Simulation summary

Calculations on rhombohedral Au₆SnZn₈(123̄2) (space group R3̄, no. 148) with r2SCAN yield an E_surf of 0.76 J m-2. Calculations on the (010) surface of Ca8Zn7SnO16 (space group Cm) with r2SCAN yield an E_surf of 1.01 J m-2. With r2SCAN, we obtain for the (100) surface of NaCa2Ge3O8(OH) (space group P-1) an E_surf of 0.69 J m-2. With r2SCAN, we obtain for orthorhombic CeRhZn₂(010) (space group Cmcm, no. 63) an E_surf of 1.26 J m-2. With r2SCAN, we obtain for monoclinic As₄La₃Rh₇(111) (space group C2/m, no. 12) an E_surf of 1.19 J m-2. With r2SCAN, we obtain for hexagonal MoN₂Y(101̄0) (space group P6₃/mmc, no. 194) an E_surf of 0.87 J m-2. With r2SCAN, we obtain for tetragonal B₂CNi₂Tb(112) (space group I4/mmm, no. 139) (treated as non-magnetic) an E_surf of 1.68 J m-2. Calculations on tetragonal CdCu₁₅Ga₄(113) (space group P4/mmm, no. 123) with r2SCAN yield an E_surf of 1.36 J m-2.